Computed values

crystal	symmetry	case	theory	result	measured
ordered Mg0.8Zn0.2O	Immm, No. 71	N_O (site 1 of 3), on 1 of 25 sublattice sites	HSE06	calculated widest gap near the Fermi level 3.175 eV; calculated gap between filled and empty levels 1.582 eV; net spin moment of the cell 1 μB; largest spin moment on one atom 0.521 μB	-
ordered Ge0.7Si0.3	Cm, No. 8	-	HSE06@PBE	calculated widest gap near the Fermi level 0.993 eV; calculated gap between filled and empty levels 0.993 eV	-
alpha-B2O3	P3121	neutral O vacancy (site 1 of 2), 45-atom cell	HSE06@PBE	calculated widest gap near the Fermi level 6.234 eV; calculated gap between filled and empty levels 6.234 eV	undoped B2O3 (α, hexagonal, P3121): band gap 9.0 eV
Si7Ge	Cm	neutral Ge-on-Si antisite (site 7 of 7), 32-atom cell	PBE0@PBE	calculated widest gap near the Fermi level 1.539 eV; calculated gap between filled and empty levels 1.539 eV	-
Mg2Zn2S3Se	P3m1, No. 156	Sb_S (next to 1 Mg and 3 Zn), ε_biaxial = +1.6%, strain plane (0001) in the ordered-cell basis, Sb doping level 8.33%	HSE03	calculated widest gap near the Fermi level 2.012 eV; calculated gap between filled and empty levels 0.000 eV	-
K5Cl3Br2	C2/m	-	HSE06@PBE	calculated widest gap near the Fermi level 5.670 eV; calculated gap between filled and empty levels 5.670 eV	-
KZnP	P63/mmc, No. 194	neutral v_K, 24-atom supercell at -1% (0001) epitaxial strain	r2SCAN	calculated widest gap near the Fermi level 1.471 eV; calculated gap between filled and empty levels 0.000 eV	-
YLuSi2O7	C2, No. 5	-	PBE0	calculated widest gap near the Fermi level 7.346 eV; calculated gap between filled and empty levels 7.346 eV	-